formula & symmetry & functional & volume per atom [A^3/atom] \\
\hline
Cs3CrGe2O7 & C2/c, monoclinic & PBE+U & 21.4 \\